First-principles data

Formula & Symmetry & Functional & Result \\
\hline
As$_{2}$CrCs$_{2}$Na & Ibam, #72 & r²SCAN+rVV10 & shortest Cr–As bond length 2.52 Å; shortest Na–As bond length 2.97 Å; shortest Cs–As bond length 3.61 Å \\
ZrTa2P & Cmcm & DFT-r2SCAN & shortest Ta–P bond length 2.54 Å; shortest Zr–P bond length 2.76 Å \\